Calculated properties

## Hf (P63/mmc), in shear on (10-10) along [-12-10], other stresses relaxed
RPBE results
shear component of the Cauchy stress at an imposed shear strain of 12.2%: 4.06 GPa
shear component of the Cauchy stress at an imposed shear strain of 14%: 3.63 GPa